DFT results

Calculations on Cu substituting for Pd (4-fold site) in MgLa2Pd3As4 (space group C222) (1 in 9) with vdW-DF2 (remark: doubtful: it relaxed to a cell whose proportions differ from the given one's by over 8%) yield a density of states N(E) averaged over approximately EF ± 0.4 eV of 0.324 states/eV per atom. With r2SCAN, we obtain for indium-site manganese in blue gold (AuIn2) (site fraction 1/16) a density of states N(E) averaged over approximately EF ± 0.4 eV of 0.323 states/eV per atom, a spin polarization ratio near the Fermi energy of -2.58 %, a net μ_spin per cell of 4.491 μ_B and a maximum spin magnetic moment on a single atom of 4.479 μ_B. With HSE06, we obtain for S4 Sc5 Si1 (space group I4/m, no. 87) a density of states N(E) averaged over approximately EF ± 0.4 eV of 0.348 states/eV per atom. Calculations on aluminum-site nickel (6-fold site) in Ag2 Al7 Y3 (space group C2/m, no. 12) (site fraction 1/21) with LDA yield a density of states N(E) averaged over approximately EF ± 0.4 eV of 0.453 states/eV per atom. With HSE06, we obtain for a neutral Mg-on-Pt antisite (next to 5 Mg and 4 Zr) in Mg3ZrPt2 (space group Pmc21) (24-atom cell) a density of states N(E) averaged over approximately EF ± 0.4 eV of 0.419 states/eV per atom. Calculations on titanium-site rhodium in Se4 Ti1 Zr1 (space group P2/m, no. 10) (12.5% Rh substitution) with r²SCAN-L yield a density of states N(E) averaged over approximately EF ± 0.4 eV of 0.198 states/eV per atom. Calculations on La6 Se8 Y1 (space group I4/mmm, no. 139) with PBEsol yield a density of states N(E) averaged over approximately EF ± 0.4 eV of 0.492 states/eV per atom. Calculations on W substituting for Zr in Y3Zr2N4 (space group P-3m1) (1 in 8) with HSE03 yield a density of states N(E) averaged over approximately EF ± 0.4 eV of 0.319 states/eV per atom. Calculations on Ag1 Ge2 La2 Pd1 (space group P-6m2, no. 187) with optB88-vdW yield a density of states N(E) averaged over approximately EF ± 0.4 eV of 0.637 states/eV per atom. Calculations on a neutral vanadium-on-tantalum antisite (site 1 of 2) in C4 Nb1 Ta2 V1 (space group I-4m2, no. 119) (32 atoms per supercell) with r2SCAN yield a density of states N(E) averaged over approximately EF ± 0.4 eV of 0.415 states/eV per atom. Calculations on Ir9 Pt1 W2 (space group P4/mmm, no. 123) with r2SCAN yield a density of states N(E) averaged over approximately EF ± 0.4 eV of 0.609 states/eV per atom. Calculations on phosphorus-site tellurium (9-fold site) in P1 Pd2 (space group Cmc21, no. 36) (25% Te substitution) with HSE06 yield a density of states N(E) averaged over approximately EF ± 0.4 eV of 0.254 states/eV per atom. Calculations on PdGa4Al (space group I4/mcm) with rSCAN yield a density of states N(E) averaged over approximately EF ± 0.4 eV of 0.215 states/eV per atom. With HSE12s, we obtain for ruthenium-site copper (site 1 of 4) in Ir3 Ru7 (space group P-6m2, no. 187) (14.3% Cu substitution) a density of states N(E) averaged over approximately EF ± 0.4 eV of 0.716 states/eV per atom. With r²SCAN+SOC, we obtain for silver-site palladium in Ag1 Ga5 In1 (space group P4/mmm, no. 123) (site fraction 1/8) a density of states N(E) averaged over approximately EF ± 0.4 eV of 0.329 states/eV per atom. With HSE06, we obtain for chromium-site gold in L12 CrPt3 (site fraction 1/8) a density of states N(E) averaged over approximately EF ± 0.4 eV of 0.784 states/eV per atom, a spin polarization ratio near the Fermi energy of 24.90 %, a net μ_spin per cell of 23.72 μ_B and a maximum spin magnetic moment on a single atom of 3.493 μ_B. With HSE06, we obtain for a neutral silicon-on-germanium antisite (site 2 of 8) in Ge4 Si1 Sn1 (space group Pm, no. 6) (24 atoms per supercell) a density of states N(E) averaged over approximately EF ± 0.4 eV of 0.019 states/eV per atom. Calculations on a neutral Ga-on-Sb antisite in GaGeSb (space group R-3m) (24-atom cell) with r²SCAN+SOC yield a density of states N(E) averaged over approximately EF ± 0.4 eV of 0.198 states/eV per atom. Calculations on Ga2 P1 Ti6 (space group P-62m, no. 189) with optB86b-vdW yield a density of states N(E) averaged over approximately EF ± 0.4 eV of 0.996 states/eV per atom. Calculations on TaGe2 (space group P3212) with HSE12s yield a density of states N(E) averaged over approximately EF ± 0.4 eV of 0.271 states/eV per atom. Calculations on Sc4SbBi3 (space group P2/c) with TASK yield a density of states N(E) averaged over approximately EF ± 0.4 eV of 0.127 states/eV per atom. With GFN1-xTB (tight binding), we obtain for tin-site antimony in Ge11 Sn1 (space group Cm, no. 8) (site fraction 1/4) a density of states N(E) averaged over approximately EF ± 0.4 eV of 0.154 states/eV per atom. With r²SCAN+SOC, we obtain for Pd5Au2Cu (space group Pbam) a density of states N(E) averaged over approximately EF ± 0.4 eV of 0.992 states/eV per atom. Calculations on a neutral yttrium-site vacancy in Ir1 Pt1 Rh1 Y3 Zn3 (space group P3, no. 143) (27 atoms per supercell) with LDA yield a density of states N(E) averaged over approximately EF ± 0.4 eV of 0.474 states/eV per atom. Calculations on Mo1 Se8 Ta2 W1 (space group P3m1, no. 156) with HSE06+D3(BJ) yield a density of states N(E) averaged over approximately EF ± 0.4 eV of 0.286 states/eV per atom. Calculations on a neutral yttrium-on-silver antisite in Ag1 Au1 Pd1 Y1 (space group I-4m2, no. 119) (32 atoms per supercell) with r²SCAN+SOC yield a density of states N(E) averaged over approximately EF ± 0.4 eV of 0.452 states/eV per atom. Calculations on germanium-site tin (8-fold site) in HfGe2 (hafnium digermanide) (space group C2/c, no. 15) (site fraction 1/20) with r²SCAN+D3(BJ)-ATM yield a density of states N(E) averaged over approximately EF ± 0.4 eV of 0.269 states/eV per atom. Calculations on a neutral scandium-site vacancy (8-fold site) in As3 Sc5 (space group P63/mcm, no. 193) (48 atoms per supercell) with v2-sregTM yield a density of states N(E) averaged over approximately EF ± 0.4 eV of 0.731 states/eV per atom. Calculations on Ge3 La1 Ru1 (space group I4mm, no. 107) with PBEsol yield a density of states N(E) averaged over approximately EF ± 0.4 eV of 0.392 states/eV per atom. With HSE06, we obtain for Al2 Nb1 Rh1 (space group Cmmm, no. 65) a density of states N(E) averaged over approximately EF ± 0.4 eV of 0.277 states/eV per atom. Calculations on Ag1 In1 Se4 Sn1 (space group Imma, no. 74) with PBEsol yield a density of states N(E) averaged over approximately EF ± 0.4 eV of 0.300 states/eV per atom. With r²SCAN-L, we obtain for Mo14 Nb1 Ti1 (space group Cmmm, no. 65) a density of states N(E) averaged over approximately EF ± 0.4 eV of 0.572 states/eV per atom.